Computed values

The ligand transfer F* + AlCl(CH3)2 → CH3* + AlFCl(CH3), which hands CH3 to a top La atom (originally bonded to 9 F; already with 2 CH3 in place of as many F) on (0001) surface of LaF3 (periodic surface cell, 1.33 nm² in area) was studied in r²SCAN+rVV10, where its Bader charge of the reacting La at the TS equals 2.26 e, its Bader charge of the reacting F at the TS equals -0.88 e, its Bader charge of the reacting Al at the TS equals 2.44 e and its Bader charge of the reacting C at the TS equals -0.54 e.